Computed values

Crystal, Symmetry, Case, Theory, Result
Ag2InGaS4, I-4, -, r2SCAN, strongest Raman line 279 cm-1; strongest Raman line percent of area 63; strongest Raman line efficiency 4600 ×10⁻⁹ per cm per sr; total Raman efficiency 7400 ×10⁻⁹ per cm per sr; mean electronic permittivity 6.39
trirutile-type Al2TeO6, -, electrons, HSE06+SOC, highest power factor over relaxation time (300 K) 2.7 ×10¹⁰ W/(m K² s); highest power factor over relaxation time (600 K) 7.2 ×10¹⁰ W/(m K² s); highest power factor over relaxation time (900 K) 12 ×10¹⁰ W/(m K² s)
MnOSe, Pnma, at a temperature of 600 K, r2SCAN+rVV10, lattice thermal conductivity within one 100 nm grain (a) 11 W/(m K); lattice thermal conductivity within one 100 nm grain (b) 14 W/(m K); lattice thermal conductivity within one 100 nm grain (c) 0.70 W/(m K)
Li2EuSiO4, P3_121, at a temperature of 600 K, r2SCAN, lattice thermal conductivity within one 100 nm grain (a) 1.7 W/(m K); lattice thermal conductivity within one 100 nm grain (b) 1.7 W/(m K); lattice thermal conductivity within one 100 nm grain (c) 1.6 W/(m K)